Simulation summary

CCSD(T)//ωB97X-D3(BJ) predicts that the gas-phase silylation TiBr4 + SiH4 → Ti(SiH3)Br3 + HBr (remark: not checked against measurements) has a ΔH<sub>rxn</sub> at 298 K of 160.8 kJ mol⁻¹.
rev-vdW-DF2 gives the reaction Ru(cyclo[CH2CHCHCHCHCH])(cymene)* → Ru(cymene)* + cyclo[CH2CHCHCHCHCH]* on Ru(10-11) (cymene: p-cymene) (remark: the barrier may be too low, as DFT didn't follow the whole path; the barrier may be far too high, as the path may not begin at the reactant's lowest pose) a stretched Ru-C bond length in the TS geometry (bond breaking) of 3.23 angstrom, an imaginary frequency of the transition state (magnitude, rigid slab) of 47 cm-1, a q<sub>ads</sub>(TS), net Bader charge of -0.77 e and a ZPVE correction to the forward barrier height of 0.08 eV.
DFT-HSE06 gives the (B<sub>Si</sub> + Si<sub>N</sub>) complex in beta-Si<sub>3</sub>N<sub>4</sub> (in its lowest form at each charge) (remark: the supercell may bias an open shell's anisotropy; not checked against measurements) a strain derivative of the defect formation energy, dE_f/dε, for biaxial tension in the (001) plane, q = +1, E<sub>F</sub> at the VBM of -443 meV/%, a strain sensitivity of the defect formation energy under [100] uniaxial tensile stress, signed minimum over orientations (q = +1, Fermi level at VBM) of -144 meV/% and a max ∂E<sub>form</sub>/∂ε for [100] uniaxial stress, tension positive, maximum taken over orientations, charge state q = +1, ε<sub>F</sub> = VBM of -102 meV/%.
ωB97X-D3(BJ) predicts that an intermediate of the gas-phase oxidative addition Ru(CH2CHCHCH2)(CO)2 + H2 → RuH2(CH2CHCHCH2)(CO)2 (singlet, with both the old and the new bonds) has a scissile H–H bond distance of 0.88 angstrom, a MBO(H–H), bond broken by the reaction of 0.60, a ruthenium–hydrogen distance of the shorter bond formed during the reaction of 1.75 angstrom, a Mayer bond order of the shorter Ru-H bond formed in the reaction of 0.35, a Ru–H bond length (longer bond formed by the reaction) of 1.76 angstrom and a bond order from Mayer analysis of the longer Ru–H bond formed on going from reactants to products of 0.35.
rev-vdW-DF2 gives the band of the Si-H stretch of SiH bonded to three Si (2 modes per cell) at the reacting site before the step Si2H6(g) → SiH3* + SiH3* (at two bonded surface atoms (bare Ge and bare Ge)) on Si(110) covered with hydrogen except at the reacting site (1.3 nm² cell) a bond length averaged over the stretching bonds of 1.509 angstrom.
RPBE ΔSCF on r2SCAN+rVV10 geometries gives a C atom (in CH3; bonded to 3 H, and to Al and 2 Ni of the surface) of reacted ZnMe2 (split into CH3Zn (on Al and Ni) and CH3 (on Al and Ni)) on bare NiAl(110) (coverage 1.08 per nm²) (remark: its lab check passed, but had no case like this; other products may be lower) an E<sub>B</sub>(C 1s) (E<sub>F</sub> = 0, calibrated to one experimental line) of 284.09 eV.
r2SCAN+rVV10 predicts that the reaction Si-Si + NH3 → Si-NH2 + H-Si of one molecule with one Si-Si bond in hydrogenated amorphous silicon, with 10% H (modelled as H12Si108) (at one 2.33 Å bond picked as typical, with the attacked Si bonded to 4 Si, and the leaving Si to 4 Si at angles of 98°, 99° and 102° to the bond, before the molecule comes) (remark: a learned potential made the glass) has a net Bader charge of the silicon atom under attack of -0.01 e and a net Bader charge on the departing Si of 0.17 e.
DFT-r2SCAN predicts that cleavage fracture on (100) planes in Cu (space group Fm-3m) (cut between atomic planes 1.79 Å apart) has a cleavage stress σ at an opening of 1.4 Å (unrelaxed) of 12.9 GPa, a cleavage stress σ at an opening of 1.9 Å (unrelaxed) of 7.06 GPa, a cleavage stress σ at an opening of 2.6 Å (unrelaxed) of 2.86 GPa and a cleavage stress σ at an opening of 3.6 Å (unrelaxed) of 0.67 GPa.
DFT-HSE06 gives the S<sub>As</sub> defect in zinc blende GaAs (with the pure elements as reservoirs) (remark: not checked against measurements) a defect formation energy at mid-gap of -0.17 eV, a lowest-formation-energy charge state at midgap of 1 e and a formation energy at the VBM for charge state +1 of -0.85 eV.
DFT-PBEsol gives Al on Hf's site in a stack of amorphous HfO2 and amorphous SiO2 between TiN(001) electrodes with 1.7 more O per nm² (2.4 Å from the electrode's outer plane at interface 1 (with the amorphous HfO2), at a site bonded to 1 N + 6 O, 8.6×10¹³ per cm²) (remark: one site in one model; not checked against measurements) a ΔH<sub>f</sub> at the electrode Fermi level vs. fcc Al and hcp Hf of 1.42 eV.
r2SCAN+rVV10 gives SF6 adsorbed on bare Ta(110) (coverage 0.81 per nm², intact) (remark: at best metastable, as a reacted form is lower in r2SCAN+rVV10) a net atoms-in-molecules (Bader) charge on the adsorbate of -0.08 e and an adsorption-induced work function change of -0.13 eV.
DD-RSH-CAM gives the Re<sub>Hf</sub> defect in m-HfO<sub>2</sub> a nearest-neighbour Re–O distance, charge state 0 of 1.94 angstrom, a displacement of Re from the lattice site in charge state 0 of 0.24 angstrom, a nearest-neighbour Re–O distance, charge state -1 of 2.00 angstrom, a displacement of Re from the lattice site in charge state -1 of 0.22 angstrom, a nearest-neighbour Re–O distance, charge state -3 of 2.07 angstrom and a displacement of Re from the lattice site in charge state -3 of 0.67 angstrom.
r2SCAN + SOC gives Rh<sub>5</sub>Ge<sub>3</sub> (space group Pbam) (r2SCAN structure, axes c < a < b) an areal ballistic conductance for transport normal to the (001) plane of 0.391 ×10¹⁵ S/m², an areal ballistic conductance for transport normal to the (100) plane of 0.361 ×10¹⁵ S/m², an areal ballistic conductance for transport normal to the (010) plane of 0.255 ×10¹⁵ S/m², an areal ballistic conductance for transport normal to the (110) plane of 0.340 ×10¹⁵ S/m², an areal ballistic conductance for transport normal to the (101) plane of 0.382 ×10¹⁵ S/m² and an areal ballistic conductance for transport normal to the (011) plane of 0.381 ×10¹⁵ S/m².
ωB97M-V//r2SCAN+rVV10 gives the reaction Y* + 3 F* + CH4(g) → Y vacancy + YF2(CH3)(g) + HF(g) at a top Y atom (originally bonded to 3 O and 3 F) on F-covered bixbyite Y<sub>2</sub>O<sub>3</sub>(111) with 3.1 F atoms per nm² (1.94 nm² cell) (remark: r2SCAN+rVV10 missed its lab check on which materials etch) an overall reaction energy per atom removed of 11.71 eV.
ωB97M-V//ωB97X-D3(BJ) gives the gas-phase reaction WF6 + SiH3OSiOSiH3 → W(SiF(OSiH3)2)F5 (second reactant: a molecular model of a twofold Si, which is a silylene; surface modeled: silica) (remark: not checked against measurements) a ΔH<sub>rxn</sub> at 298 K of -131.5 kJ mol⁻¹, a reaction Gibbs free energy (T = 100 °C, p = 1 bar) of -70.4 kJ mol⁻¹, a reaction Gibbs free energy (T = 200 °C, p = 1 bar) of -52.9 kJ mol⁻¹, a reaction Gibbs free energy (T = 300 °C, p = 1 bar) of -35.4 kJ mol⁻¹ and a reaction Gibbs free energy (T = 400 °C, p = 1 bar) of -17.9 kJ mol⁻¹.
r2SCAN on r2SCAN+rVV10 geometries gives the reaction La-O + HF → La-F + H-O of one molecule with one La-O bond in amorphous LaAlO3 (at one 2.59 Å bond picked as typical, with the attacked La bonded to 7 O, and the leaving O to 1 Al and 3 La at angles of 92°, 99° and 102° to the bond) (remark: the same calculation in r2SCAN+rVV10 missed its lab check on reaction energies; a learned potential made the glass; other bonds change too; the search is unsure in glasses with a metal; the molecule falls apart with no barrier) a reaction energy ΔE referenced to the isolated molecule and the bare glass, negative if favorable of -0.48 eV.
HSE06 on r2SCAN+rVV10 geometries gives a polar o-phase (Pca21) Hf<sub>0.5</sub>Zr<sub>0.5</sub>O<sub>2</sub> (100) film with 6 layers of metal ions and vacuum on both sides (polar axis c, Hf and Zr in alternate planes, with 2 NH3 taken up on each face per 26 Å² cell) (remark: this method missed its lab check; sensitive to the arrangement of H; the k-mesh can miss a band edge) a bulk-based ionization potential (IP) of the positive polar face of 4.82 eV and an ionisation energy I from bulk E<sub>v</sub> at the surface with negative bound charge of 5.54 eV.
ωB97M-V//PBE0-D3(BJ) predicts that the gas-phase reaction SnMe3(nBu) → SnHMe3 + C4H8 (C4H8: 1-butene) (remark: not checked against measurements) has a one-step enthalpic barrier at 298 K of 313.3 kJ mol⁻¹, a Gibbs activation energy of the one-step reaction at 298 K and 1 bar of 315 kJ mol⁻¹, a Gibbs activation energy of the one-step reaction at 500 K and 1 bar of 314 kJ mol⁻¹ and a Gibbs activation energy of the one-step reaction at 700 K and 1 bar of 314 kJ mol⁻¹.
PBEsol on r2SCAN geometries predicts that the model's 8 Hf atoms bonded to five O and one N in the amorphous HfO2 in a stack of TiN(001)/a-HfO<sub>2</sub>/TiN(001) MIM structure (remark: atoms' shifts narrowly missed their lab check; one small model of the interface; the stack has a lower, rebuilt form; the shift's zero is unsure by a few tenths of an eV; the frozen core made Hf's shifts 21% too large in test molecules) has an average initial-state Hf 4f binding energy minus the mean value in the amorphous HfO<sub>2</sub> layer 3–5.5 Å from the metal of -0.49 eV, a minimum initial-state Hf 4f binding energy minus the mean value in the amorphous HfO<sub>2</sub> layer 3–5.5 Å from the metal of -0.74 eV and an upper end of the range of initial-state Hf 4f XPS shifts relative to the mean line 3 to 5.5 Å away from the metal in amorphous HfO<sub>2</sub> of -0.14 eV.
PBEsol ΔSCF on r2SCAN+rVV10 geometries predicts that a surface O atom (bonded to H and Si, and to Hf of the adsorbate; 3.4 Å below the adsorbate-free surface's top heavy atom) beside intact adsorbed HfCl4 on α-cristobalite SiO2(101) with 2.4 OSiMe3 and 2.4 OH per nm² (coverage 0.61 per nm²) (remark: its lab check passed, but had no case like this; one of several forms of this termination) has an O 1s core-level binding energy (CLBE, from the surface's pre-adsorption vacuum level, aligned to one measured peak) of 538.74 eV and an O 1s relative binding energy (substrate line set to zero) of 1.52 eV.
transition-state theory on r2SCAN+rVV10 gives one Xe atom in threefold-coordinated (sp²) amorphous BN (at one cell's bottleneck, in a ring of 8 B and 8 N atoms, centred 2.44 Å from the nearest atom of the undisturbed glass, closest contact Xe to B 2.63 Å) (remark: not checked against measurements; the glass is a bond-switching model; uncertain by an order of magnitude or more; a real film may be far more permeable) a cell-specific log10 permeability (mol/(m s Pa), dilute gas, T = 25 °C) of -72.5, a cell-specific log10 permeability (mol/(m s Pa), dilute gas, T = 200 °C) of -51.2 and a cell-specific log10 permeability (mol/(m s Pa), dilute gas, T = 400 °C) of -40.3.
DFT-HSE06 gives a Si dangling bond (backed by three Si, a centre of the Pb family) with added S near the interface of Si<sub>4</sub>O<sub>5</sub>N<sub>2</sub> layer on Si(001) (0.9 Å into the Si from interface 1) (remark: one site in one model; shallow levels aren't counted; a lower structure may be missing; the passivant also bonds to other atoms; a nearby site is lower; a lower state of another sort isn't counted; includes a wider rearrangement of the stack) a stable charge state q for E<sub>F</sub> = E<sub>V</sub> (Si) of 1 e and a q at E<sub>F</sub> = E<sub>CBM</sub> of Si of -1 e.
PBEsol (partly with r2SCAN force constants) + T-matrix and Boltzmann transport predicts that the Gd<sub>Ga</sub> defect in alpha-GaN (neutral, 1e20 defects/cm³, averaged over directions) (remark: the same calculation in r2SCAN missed its lab check; from a small supercell, whose images affect the defect strongly) has a k<sub>L</sub> (T = 200 K) of 125 W m⁻¹ K⁻¹, a k<sub>L</sub> (T = 400 K) of 75.8 W m⁻¹ K⁻¹ and a k<sub>L</sub> (T = 600 K) of 55.7 W m⁻¹ K⁻¹.
binary-encounter-Bethe (BEB) theory on Hartree-Fock orbitals with an ωB97M-V threshold gives gaseous MoMeCl3 (name: trichloro(methyl)molybdenum) (remark: not checked against measurements; Hartree-Fock's electronic state may differ from DFT's) a maximum total electron-impact ionization cross section of 16.2 Å² and a peak position of the electron-impact ionization cross section of 73 eV.
harmonic transition-state theory on optB88-vdW//rev-vdW-DF2 gives the reaction CH3CH2CHC* → CH3CHCHC* + H* on W(110) (remark: the same calculation in rev-vdW-DF2 missed its lab check on barriers) a log10 of the forward rate constant in s⁻¹ at 200 °C of 9.9, a log10 of the forward rate constant in s⁻¹ at 300 °C of 10.4, a log10 of the forward rate constant in s⁻¹ at 400 °C of 10.8 and a log10(k<sub>rev</sub>/s⁻¹) at 300 °C, per site at unit coverages of 5.8.
r2SCAN+rVV10 gives NaCl-type GaN with 4.17% Mg and 4.17% Ti substitution on the cation sublattice (stress-free, one quasi-random Ga44Mg2Ti2N48 cell) an ECN of N of 6.0 and an average bond length l<sub>av</sub> of N of 2.106 angstrom.
r2SCAN + T-matrix and Boltzmann transport gives the Cd<sub>C</sub> defect in diamond (C) (charge +1, 3 unpaired electrons, no free-carrier scattering) (remark: this method missed its lab check on dopants that give free carriers; leaves out scattering by the defect's spin or reorientation; rough, as it's largely extrapolated to long waves) a lattice part of the thermal conductivity at 300 K with 1 × 10²¹ defects per cm³ of 113 W m⁻¹ K⁻¹.
r2SCAN-D4/SMD//B3LYP-D4 with 12 explicit outer waters gives [Ga(C<sub>6</sub>H<sub>5</sub>O<sub>2</sub>)(H<sub>2</sub>O)<sub>4</sub>]²⁺(aq) ⇌ [Ga(C<sub>6</sub>H<sub>4</sub>O<sub>2</sub>)(H<sub>2</sub>O)<sub>4</sub>]⁺(aq) + H⁺(aq) (ligand, in any protonation state: catecholate) (remark: the same calculation in ωB97M-V/SMD missed its lab check; the method's mean absolute error on like measurements is 2.6 log units) a pK_a at 25 °C of -2.9.
ωB97M-V/SMD//B3LYP-D4 predicts that the aqueous reaction H3PO4 + H4O4Si2 (SMILES O[Si]1(O)O[SiH2]O1) → Si(OH)2(OSiH2OH)(OP(O)(OH)2) (undissociated molecules at 1 mol/L in pure water, no explicit solvent) (remark: checked against only a few measurements) has a reaction Gibbs energy Δ<sub>r</sub>G at 25 °C of -82.8 kJ mol⁻¹ and an electronic reaction energy of -134.5 kJ mol⁻¹.
transition-state theory on rev-vdW-DF2//r2SCAN+rVV10 predicts that the reaction CHO2* → H* + CO2 at a full inhibitor layer of HCOOH (bound by HCOOH → CHO2* + ½ H2; 7.2 per nm²) on clean (110) surface of molybdenum (1.54 nm² cell) (remark: r2SCAN+rVV10 missed its lab check on layers' densities and losses; a higher saddle may lie on the way) has a log10 of net reaction events per site per second at 150 °C, disregarding competing reactions of -2.9, a log10 of net reaction events per site per second at 250 °C, disregarding competing reactions of 0.6, a log10 of net reaction events per site per second at 350 °C, disregarding competing reactions of 2.8 and a log10 of net reaction events per site per second at 450 °C, disregarding competing reactions of 4.3.
DFT-r2SCAN gives hexagonal ZnO (P63mc) with Ge substituting for 2.78% of the Zn atoms (1.2×10²¹ cm⁻³) (periodic array of neutral dopants, at the undoped r2SCAN lattice, no spin-orbit coupling) (remark: not checked against measurements) a penetration of the Fermi level into the conduction band of the impurity-free host with as many electrons in a uniform positive background of 1.691 eV.
r2SCAN+rVV10 gives the removal of one surface atom as TiF4(g) on TiN(111), with a full layer of O in the places of the next N, after adsorbing 6.5 F per nm² (0.93 nm² cell) (remark: not checked against measurements; a rebuilt layer, which a real surface needn't reach; an upper bound) a minimum removal energy over the sites sampled, any ligands coming from the surface of 1.70 eV.